Calculated properties

hybrid DFT (HSE06) predicts that a single H atom trapped in an O vacancy in low-density amorphous InGaZnO₄ (4.75 g cm⁻³) (mean over 3 sites with 2 In + 1 Zn around the site) (remark: a learned potential made the glass; not checked against measurements; the RPA puts such levels lower in energy; some of its traps are shallow in r2SCAN, and may ionise in a larger cell) has a transition level below conduction band (+1/-1) of -0.24 eV and a transition level below conduction band (+1/-1, after any downhill hop at each charge) of -0.44 eV.
DD-PBE0 predicts that amorphous Ga₂O₃ with one O atom replaced by F (at an O site originally bonded to Ga at 1.82 Å, Ga at 1.91 Å, Ga at 1.95 Å) (remark: a learned potential made the glass; not checked against measurements; one site in one model; the ion has left its site, so it's more like an interstitial near a neutral vacancy) has a transition level below conduction band (+1/-1) of 0.18 eV.
r2SCAN+rVV10 predicts that free-standing hexagonal BN monolayer with one N atom replaced by Pt (remark: the conduction band edge is a weakly bound state; such values missed their lab check) has a transition level below conduction band (+1/0) of 3.71 eV and a transition level below conduction band (0/-1) of 0.65 eV.
HISS gives the +2 charge state of the peroxide created when holes self-trap in amorphous 2:1:2 In-Ga-Zn oxide (on atoms within a few Å of an O site at the top of the valence band, originally bonded to Zn at 1.98 Å, In at 2.13 Å, In at 2.14 Å) (remark: a learned potential made the glass; not checked against measurements, and a related check on crystals missed; one site in one model) a transition level below conduction band (+2/0) of 1.51 eV and a transition level above valence band (+2/0) of 1.81 eV.
DD-PBE0 gives O_i defect in amorphous In-Ga-Zn oxide, cation ratio In:Ga:Zn = 2:1:1 (at a site where it rests at charge 0 as a peroxide ion, with O bonded to In at 2.25 Å, In at 2.34 Å, and O bonded to In at 2.23 Å, In at 2.29 Å, In at 2.30 Å) (remark: a learned potential made the glass; not checked against measurements, and a related check on crystals missed; a single hole may be bound too weakly; one site in one model; a lower form of another sort isn't counted) a transition level below conduction band (0/-1) of 0.67 eV, a transition level below conduction band (-1/-2) of 1.47 eV, a transition level above valence band (0/-1) of 2.31 eV and a transition level above valence band (-1/-2) of 1.50 eV.
DFT (r2SCAN) predicts that N on O's site in amorphous In-Ga-Zn oxide (In:Ga:Zn = 10:1:1) (at an O site originally bonded to In at 2.07 Å, In at 2.10 Å, In at 2.16 Å) (remark: a learned potential made the glass; not checked against measurements, and a related check on crystals missed; a single hole may be bound too weakly; one site in one model; in a larger cell the conduction band may take its electrons) has a transition level below conduction band (0/-1) of -0.59 eV and a transition level above valence band (0/-1) of 1.69 eV.
HSE06 (relaxed in HSE06) gives the F_O defect in a-In-Ga-Zn-O with a cation ratio of In:Ga:Zn = 5:1:6 (at an O site originally bonded to Ga at 1.84 Å, In at 2.06 Å, In at 2.16 Å) (remark: a learned potential made the glass; not checked against measurements; one site in one model; includes a lasting rearrangement of the glass) a transition level below conduction band (+1/-1) of -0.79 eV.
DFT (r2SCAN) gives Cl-doped amorphous Ga-Zn-O (one Cl_O, Ga:Zn = 1:1) (at an O site originally bonded to Ga at 1.83 Å, Ga at 1.88 Å, Zn at 1.99 Å) (remark: a learned potential made the glass; not checked against measurements; one site in one model; includes a lasting rearrangement of the glass) a transition level below conduction band (+1/-1) of -0.30 eV.